DFT results

Crystal & System & Theory & Remark & net growth per cycle (GPC) of Mo at 200 °C [atoms/nm²] & net growth per cycle (GPC) of Mo at 300 °C [atoms/nm²] & net growth per cycle (GPC) of Mo at 400 °C [atoms/nm²] \\
\hline
thermal ALD of Mo on Mo(321) from MoH2Cp2, then NH3 & doses: 10 Pa for 2 s then 100 Pa for 10 s, with 5 s purges & a mean-field microkinetic model on RPBE//rev-vdW-DF2 (worse than guessing on published processes) & this model missed its lab check; every site acts as a step edge in the model; the precursor already loosens a ligand as it lands; the model has no sink for the precursor's carbon, so any that stays limits growth; saturation is unsure, as dense layers rebuild the surface; no growth of Mo, with solid C favoured; that may be false, as this functional puts deposition too far uphill & 0.00 & 0.00 & 0.00 \\